formula, space group, case, functional, remark, result
MoBr3, Pm-3m, -, r²SCAN, not the ground state; doubtful, spin polarization ratio near the Fermi energy 100 %
AuCeOS, #67, [010]–[001] shear strain: +5.4%, GGA-PBEsol, -, spin polarization ratio near the Fermi energy 76.73 %; largest atomic spin magnetic moment 0.704 μ_B; elastic strain energy 2.020 meV/atom; τ 0.637 GPa